Computed values

SiO2 (space group P3121), (11-20) cleavage, alpha-quartz phase, O termination on both faces, corrugated cut with an interlock depth of 1.05 Å; r2SCAN+rVV10 on r2SCAN geometries (remark: not checked against measurements; may depend on the slab's thickness); rigid work of separation (both faces together, unrelaxed): 7.84 J/m²